Computed values

| Crystal | Symmetry | System | Functional | Remark | Ionisation energy [eV] |
|---|---|---|---|---|---|
| beryllium chloride | P-3m1, no. 164 | 2D sheet, 1 layer | PBE+D3(BJ) | - | 7.58 |
| Mg2Zn2STe3 | Cm, no. 8 | (010) slab, 10.6 Å film | DFT (PBEsol) | - | 5.51 |
| antifluorite sodium selenide | Fm-3m, no. 225 | (110) slab, 19.3 Å film | DFT (LDA) | doubtful: the cell isn't fully relaxed | 4.76 |
| chromium silicon telluride | R-3, no. 148 | 2D sheet, 2 layers | hybrid DFT (HSE06) | - | 5.27 |
| ordered Mg0.5Zn0.5O | C2/m, no. 12 | (100) slab, 19.3 Å film | DFT (PBE) | - | 5.15 |
| TiPI | P3m1, no. 156 | 2D sheet, 1 layer | DFT (PBE) | doubtful | 4.69 |
| TiCoBi | F-43m, no. 216 | (110) slab, 6.3 Å film | DFT (r2SCAN) | - | 4.22 |
| InGaMgO4 | R3m, no. 160 | (11-20) slab, 6.7 Å film | DFT (PBE) | - | 6.16 |